NbHfS4 (P-6m2) was studied in rVV10, where its bulk modulus equals 47 GPa.

NaClF₆ (R-3) was studied in PBEsol+D3(BJ), where its bulk modulus equals 22 GPa.

Within PET-OMat-S (machine-learned potential), SrIrAs (P6₃/mmc) is found to have a bulk modulus of 80 GPa.

Ti3Nb3Al2C4 (P3m1) was studied in DFT (PBEsol), where its bulk modulus equals 192 GPa.

Within PET-OMAD-S (machine-learned potential), InGeSb (R-3m) is found to have a bulk modulus of 42 GPa.

LaNiC₂ (Amm2) was studied in r2SCAN meta-GGA, where its bulk modulus equals 140 GPa.

Sc2HfCu (P4/mmm) was studied in PET-OMat-S (machine-learned potential), where its bulk modulus equals 78 GPa.

Ni₅Sn (Cmmm) was studied in PET-OMat-S (machine-learned potential), where its bulk modulus equals 176 GPa.

PtRhCu6 (P4/mmm) was studied in DFT (PBEsol), where its bulk modulus equals 197 GPa.

MgPt2Al (I4/mmm) was studied in DFT (PBEsol), where its bulk modulus equals 173 GPa.

Ta₅Nb₃Au₂ (Amm2) was studied in DFT (PBEsol), where its bulk modulus equals 198 GPa.

Mo₂RhIr (Pmmm) was studied in PET-OMAD-S (machine-learned potential), where its bulk modulus equals 276 GPa.

Within MACE-MPA-0 (machine-learned potential), TaPt₆Al (P4/mmm) is found to have a bulk modulus of 256 GPa.

Within DFT (PBEsol), AlGa₃P₂Sb₂ (Pm) is found to have a bulk modulus of 66 GPa.

InAl₄PAs₄ (Cm) was studied in PET-OMAD-S (machine-learned potential), where its bulk modulus equals 67 GPa.

Within MACE-MPA-0 (machine-learned potential), Mo₂CSi (Pmn2₁) is found to have a bulk modulus of 234 GPa.

Within PET-OMat-S (machine-learned potential), KMg₂Cd₂Bi₃ (R-3m) is found to have a bulk modulus of 23 GPa.

Cd₂Mn₅Te₇ (R3m) was studied in MACE-MPA-0 (machine-learned potential) (remark: not the ground state), where its bulk modulus equals 40 GPa.

Hg₆Se₄TeS (Cm) was studied in Stillinger-Weber (force field), where its bulk modulus equals 52 GPa.

Within EAM (force field), Zr₂PdAu (P4/mmm) is found to have a bulk modulus of 140 GPa.

AuCdAlTe3 (Cm) was studied in DFT (PBEsol), where its bulk modulus equals 50 GPa.

La₂PtMgN (P4/mmm) was studied in HSE06 hybrid DFT, where its bulk modulus equals 90 GPa.

Sc2InYN4 (P2/m) was studied in DFT-LDA, where its bulk modulus equals 204 GPa.

CuAl₂PSe₂ (I-4m2) was studied in DFT (PBEsol), where its bulk modulus equals 78 GPa.